First-principles data

* bare Cu(111) surface, tetrakis(dimethylamido)hafnium adsorbed on a full inhibitor layer of benzenethiol (bound by PhSH → C6H5S* + ½ H2; 5.4 per nm²), less one molecule per cell,, cell footprint 1.48 nm²: rev-vdW-DF2//r2SCAN+rVV10 (remark: not checked against measurements) E_ads of the molecule (negative = bound) -0.57 eV
* OH-terminated amorphous HfO2 (6.7 OH nm⁻²), trimethoxy(phenyl)silane adsorbed, cell footprint 1.19 nm²: optB88-vdW//r2SCAN+rVV10 (remark: not checked against measurements; includes a surface proton's move; one patch of a glass that a learned potential made) E_ads of the molecule (negative = bound) -1.63 eV
* hydroxylated m-ZrO2(-111) with 4.5 × 10¹⁴ bridging OH/cm², tetrakis(dimethylamido)hafnium adsorbed on a full inhibitor layer of trimethoxy(propyl)silane (bound by Si(nPr)(OMe)3 + H* → SiC5H13O2* + CH4O; 2.3 per nm²), cell footprint 1.33 nm²: HSE06-D3(BJ)//r2SCAN+rVV10 (remark: not checked against measurements; includes a rearrangement of the surface) E_ads of the molecule (negative = bound) -0.76 eV
* amorphous Si3N4 with 4.3 NH2 and 4.3 NH per 100 Å² of surface, bis(acetylacetonato)dioxomolybdenum adsorbed on a full inhibitor layer of acetic acid (bound by AcOH + NH2* → C2H3O2* + NH3; 4.3 per nm²), less one molecule per cell,, cell footprint 1.16 nm²: optB88-vdW//r2SCAN+rVV10 (remark: not checked against measurements; crowded by its periodic images; one patch of a glass that a learned potential made; the slab has a lower form) E_ads of the molecule (negative = bound) -1.33 eV